First-principles data

Formula  Symmetry  Method  Result
C12H8Cl3NO2S  P-1, #2  r2SCAN+rVV10  elastic constant C11 17.9 GPa; elastic constant C12 9.7 GPa; elastic constant C13 7.3 GPa; elastic constant C22 22.4 GPa; elastic constant C23 4.2 GPa; elastic constant C33 21.1 GPa
ThCo2Ge2  I4/mmm  r2SCAN  d_NN(Co–Ge) 2.35 Å; d_NN(Th–Co) 3.18 Å
Ga2Pd3Ba  P6/mmm, #191  r2SCAN  V/N 19.3 Å³ per atom
ZnReTi2  P4/mmm, #123  r2SCAN  density of states at the Fermi level with spin-orbit coupling 0.65 per eV per atom